Computed values

At the r2SCAN level, an O atom (neighbours Zn at 1.88 Å (which has 3 O), Ga at 1.89 Å (4 O), Zn at 2.07 Å (4 O), Zn at 2.09 Å (4 O); 2.21 Å from the defect) at an O vacancy (charge +2; the missing O was bonded to 2 Ga and 3 Zn; nearest metals Zn at 2.1 Å, Ga at 2.2 Å, Zn at 2.4 Å, Zn at 2.4 Å and Ga at 2.8 Å) in amorphous InGaZnO4 of low density (5.53 g/cm³) (remark: such values missed their lab check; a learned potential made the glass; includes a lasting rearrangement of the glass) shows a C_Q (e²qQ/h) of ¹⁷O of 1.84 MHz and a η_Q of 0.79.